Computed values

orthorhombic Al2Ga2Bi2Se9 [Pbam]; PBE+D3(BJ); hole mass (harmonic mean over directions): 1.622 m_e
monoclinic Ge8SSe7 [Cm], -1.5% uniaxial deformation along [010]; GLLB-SC (remark: doubtful); hole mass (harmonic mean over directions): 0.439 m_e
TaVO5 [Pm]; r2SCAN; hole mass (harmonic mean over directions): 2.090 m_e
monoclinic Sb4S3Se3 [P21/m], -0.5% equibiaxial strain in (001); PBE+D3(BJ); hole mass (harmonic mean over directions): 0.492 m_e; energy relative to the unstrained cell: 0.355 meV/atom; mean in-plane stress, positive in tension: -0.436 GPa